First-principles data

bare tungsten(110), reaction PC8H19O3* → C8H18 + PHO3* at a full inhibitor layer of octylphosphonic acid (bound by OctPO3H2 → PC8H18O3* + ½ H2; 5.4 per nm²), surface cell area 1.48 nm² / transition-state theory on rev-vdW-DF2//r2SCAN+rVV10 (remark: r2SCAN+rVV10 missed its lab check on layers' densities and losses; faster ways of decomposing weren't searched; other bonds change too; the products may lie far above their lowest places; with estimated vibrations) / log10 of the net rate per site in s⁻¹, ignoring competing reactions (150 °C) -8.1 / log10 of the net rate per site in s⁻¹, ignoring competing reactions (250 °C) -4.0 / log10 of the net rate per site in s⁻¹, ignoring competing reactions (350 °C) -1.2 / log10 of the net rate per site in s⁻¹, ignoring competing reactions (450 °C) 0.9
bare C54-TiSi2(001), reaction MoO2Cl2 → MoO2Cl* + Cl* at a full inhibitor layer of butylphosphonic acid (bound by BuPO3H2 → PC4H10O3* + H*; 3.8 per nm²), less one molecule per cell,, 1.57 nm² cell, gas at 10 Pa / transition-state theory on rev-vdW-DF2//r2SCAN+rVV10 (remark: not checked against measurements; from a constrained structure, not a true saddle; no saddle was found; the slab has a lower form; with estimated vibrations) / log10 of the net rate per site in s⁻¹, ignoring competing reactions (250 °C) 4.2 / log10 of the net rate per site in s⁻¹, ignoring competing reactions (400 °C) 4.2 / log10 of the net rate per site in s⁻¹, ignoring competing reactions (550 °C) 4.1
bare copper(111), reaction Hf(OiPr)4 → Hf(OiPr)3* + OiPr* (Hf(OiPr)4 = tetraisopropoxohafnium) at a full inhibitor layer of acetic acid (bound by AcOH → C2H3O2* + ½ H2; 6.7 per nm²), less one molecule per cell,, in-plane cell area 1.48 nm², pressure of the gas 10 Pa / transition-state theory on rev-vdW-DF2//r2SCAN+rVV10 (remark: not checked against measurements; the inhibitors move aside, over an unknown barrier; the product can fall back, so it assumes a further step that takes 1 s; with estimated vibrations) / log10 of the net rate per site in s⁻¹, ignoring competing reactions (150 °C) -20.7 / log10 of the net rate per site in s⁻¹, ignoring competing reactions (250 °C) -19.8 / log10 of the net rate per site in s⁻¹, ignoring competing reactions (350 °C) -19.1
bare TiN(100), reaction Ru(EtCp)(NC4H4) → C11H12NRu* + H* (by C-H scission, on the surface's metal atoms; Ru(EtCp)(NC4H4) = (ethylcyclopentadienyl)(pyrrolyl)ruthenium) at a full inhibitor layer of aniline (bound by aniline → C6H6N* + ½ H2; 4.5 per nm²), 1.78 nm² cell, gas at 10 Pa / transition-state theory on rev-vdW-DF2//r2SCAN+rVV10 (remark: not checked against measurements; from a constrained structure, not a true saddle; its electronic state is in doubt; the final products' energy is unknown; the inhibitors move aside, over an unknown barrier; with estimated vibrations) / log10 of the net rate per site in s⁻¹, ignoring competing reactions (150 °C) -51.8 / log10 of the net rate per site in s⁻¹, ignoring competing reactions (250 °C) -42.1 / log10 of the net rate per site in s⁻¹, ignoring competing reactions (350 °C) -35.5
aminated monoclinic HfO2(001), with 3.8 bridging NH2 and 3.8 bridging OH per nm², reaction HfCl4 → HfCl3* + Cl*, 1.06 nm² cell, gas at 10 Pa / transition-state theory on optB88-vdW//r2SCAN+rVV10 (remark: r2SCAN+rVV10 missed its lab check on sticking probabilities; a lower path may exist; the product can fall back, so it assumes a further step that takes 1 s; the slab has a lower form; with estimated vibrations) / log10 of the net rate per site in s⁻¹, ignoring competing reactions (150 °C) -6.4 / log10 of the net rate per site in s⁻¹, ignoring competing reactions (250 °C) -4.9 / log10 of the net rate per site in s⁻¹, ignoring competing reactions (350 °C) -4.2 / log10 of the net rate per site in s⁻¹, ignoring competing reactions (450 °C) -3.7
Ru(0001)-(2×2)-O (0.25 ML, hcp sites), reaction Ru(tmm)(CO)3 → C7H5O3Ru* + H* (by C-H scission, on the surface's metal atoms; Ru(tmm)(CO)3 = tricarbonyl(trimethylenemethane)ruthenium) at a full inhibitor layer of (dimethylamino)trimethylsilane (bound by SiMe3(NMe2) → SiC3H9* + C2H6N*; 1.1 per nm²), in-plane cell area 1.76 nm², pressure of the gas 10 Pa / transition-state theory on optB88-vdW//r2SCAN+rVV10 (remark: not checked against measurements; assumes that the H is carried off; no path to this product was searched; the inhibitors move aside, over an unknown barrier; with estimated vibrations) / log10 of the net rate per site in s⁻¹, ignoring competing reactions (150 °C) 4.2 / log10 of the net rate per site in s⁻¹, ignoring competing reactions (250 °C) 4.1 / log10 of the net rate per site in s⁻¹, ignoring competing reactions (350 °C) 3.6
Cl-terminated α-cristobalite SiO2(101) (4.9 Cl/nm²), reaction MoOCl4 → MoOCl4(Cl)* (in which the surface's Si-Cl bond parts, with what it took from the surface in brackets), in-plane cell area 1.63 nm², pressure of the gas 10 Pa / transition-state theory on r2SCAN+rVV10 (remark: this method missed its lab check on sticking probabilities; the product can fall back, so it assumes a further step that takes 1 s) / log10 of the net rate per site in s⁻¹, ignoring competing reactions (150 °C) -13.4 / log10 of the net rate per site in s⁻¹, ignoring competing reactions (250 °C) -12.7 / log10 of the net rate per site in s⁻¹, ignoring competing reactions (350 °C) -12.8 / log10 of the net rate per site in s⁻¹, ignoring competing reactions (450 °C) -12.9
amorphous Al2O3 with 7.2 OH per nm², reaction O-H* + ZnEt2 → O-ZnEt* + C2H6 (ZnEt2 = diethylzinc) at a full inhibitor layer of aniline (bound by aniline + OH* → C6H6N* + H2O; 4.5 per nm²), 1.11 nm² cell, gas at 10 Pa / transition-state theory on r2SCAN+rVV10 (remark: not checked against measurements; one patch of a glass that a learned potential made; the slab has a lower form; with estimated vibrations) / log10 of the net rate per site in s⁻¹, ignoring competing reactions (150 °C) -17.1 / log10 of the net rate per site in s⁻¹, ignoring competing reactions (250 °C) -14.1 / log10 of the net rate per site in s⁻¹, ignoring competing reactions (350 °C) -12.0